DD-PBE0 on HSE06 geometries gives the S–Na complex (S_{O}–Na_{Zn}) in wurtzite ZnO (charge 0, spin 1/2, about C3v symmetry, nucleus: Zn with 3 O at 1.93 to 1.96 Å and 1 S at 2.28 Å, 2.28 Å from the atom with the most spin, mean of 3 alike) (remark: this charge is never the stable one) a ⁶⁷Zn quadrupolar coupling constant CQ of 20.4 MHz and a net unpaired spin inside the atomic Voronoi polyhedron of 0.009 electrons.
DD-PBE0 on HSE06 geometries gives the Zn–Mn complex (Zn_{Ga}–Mn_{Ga}) in wurtzite GaN (charge -1, spin 2, about Cs symmetry, nucleus: Zn with 4 N at 2.02 to 2.09 Å, part of the defect, 3.11 Å from the atom with the most spin) a ⁶⁷Zn quadrupolar coupling constant CQ of 9.75 MHz and a net unpaired spin inside the atomic Voronoi polyhedron of 0.001 electrons.
DD-PBE0 on HSE06 geometries gives the vacancy–Zn complex (Va_{Al}–Zn_{Al}) in wurtzite AlN (charge -1, spin 3/2, about Cs symmetry, nucleus: Zn with 4 N at 1.97 to 2.03 Å, part of the defect, 1.97 Å from the atom with the most spin) a ⁶⁷Zn quadrupolar coupling constant CQ of -5.19 MHz and a net unpaired spin inside the atomic Voronoi polyhedron of 0.012 electrons.